DFT results

formula	system	functional	remark	E_a for permeation (highest transition state on the easiest route through the glass vs. the free gas) [eV]	activation energy for diffusion, from the most stable site to the top of the easiest path through the glass [eV]
amorphous SiO2 of ordinary density, built by bond switching	one He atom, at one cell's bottleneck, in a ring of 7 Si and 7 O atoms, centred 2.42 Å from the nearest atom of the undisturbed glass, closest contact He to O 2.46 Å	PBE0-D3(BJ) on r2SCAN+rVV10 geometries	the same calculation in r2SCAN+rVV10 missed its lab check on average over such films; the glass is a bond-switching model	0.10	0.14